At the HISS level, orthorhombic ordered Mo<sub>0.5</sub>W<sub>0.5</sub>O<sub>3</sub> in Pma2 (remark: doubtful: the cell and its end members may not have kept one structure) shows a ΔH<sub>mix</sub> relative to WO<sub>3</sub> (Pbcm) and MoO<sub>3</sub> (Pbcm) of 4.697 meV atom⁻¹.
According to HSE06 hybrid DFT, monoclinic ordered Mo<sub>0.75</sub>W<sub>0.25</sub>O<sub>3</sub> in Pm (remark: doubtful: the cell and its end members may not have kept one structure) has a ΔH<sub>mix</sub> relative to WO<sub>3</sub> (Pbcm) and MoO<sub>3</sub> (Pbcm) of 2.878 meV atom⁻¹.